Q: What does r²SCAN give for Cl trapped at a vacancy of Al in V2AlC (P63/mmc) (Cl next to 3 V)?
A: The minimum Cl-V distance is 2.30 Å and the d(Cl–V_Al) with the vacancy at the nearest ideal Al site is 0.56 Å.